Task: estimate the HSE06 ΔSCF on r2SCAN+rVV10 geometries result for a surface Al atom (bonded to 2 F and O, and to F of the adsorbate; 0.2 Å below the adsorbate-free surface's top heavy atom) beside intact adsorbed BF3 on F/a-Al$_2$O$_3$ at 7.2 F atoms nm⁻² (adsorbate coverage of 0.90 per nm²) (remark: its lab check passed, but had no case like this; one small patch, and a learned potential made the glass; the surface is metastable, as it has a lower form; its calibration, in a metal, may not carry over; a bond of the surface opens).
Answer: core-level Al 2p3/2 binding energy (from the vacuum level of the adsorbate-free surface, calibrated to one measured line) 81.34 eV